monoclinic gallium oxide, Cr_{Ga} defect, Ga_oct site, q = +1, 2 unpaired electrons by DFT-HSE06 (remark: its small supercell probably lowers the symmetry) -> minimum principal value of the onsite force-constant tensor Φii of the chromium atom 22.6 eV/Å², middle eigenvalue of the on-site force-constant matrix of Cr 23.4 eV/Å², on-site force constant of Cr along the stiffest direction 26.8 eV/Å²